According to HSE06 on r2SCAN geometries, an O atom (bonded to 1 Ga and 2 Zn; 2.72 Å from the defect) at an O vacancy holding one H (charge -1; as H on metal; the missing O was bonded to 2 Ga and 1 Zn; nearest metals Ga at 2.0 Å, Ga at 2.2 Å, In at 2.6 Å, Zn at 2.6 Å and Ga at 3.3 Å) in low-density amorphous InGaZnO₄ (5.24 g/cm³) (remark: such values missed their lab check; a learned potential made the glass; it may ionize in a larger cell; metals trap two of the electrons, and in HSE06 such forms are almost never as stable as charge +1) has a quadrupole coupling C_Q of ¹⁷O of 5.79 MHz.